DFT results

Mg₂TeSe (space group R3m) | HSE06+D3 | net magnetic moment: 0.0 μB per atom
Y15ZrSi16 (space group Cmm2) | r²SCAN | net magnetic moment: 0.0 μB per atom
Sm₂Te₃ (space group Immm) | r2SCAN+rVV10 (remark: 4f moments left out) | net magnetic moment: 0.0 μB per atom
Nd₄Cu₃Bi₈ (space group P4̄m2) | r2SCAN+rVV10 (remark: 4f moments left out) | net magnetic moment: 0.0 μB per atom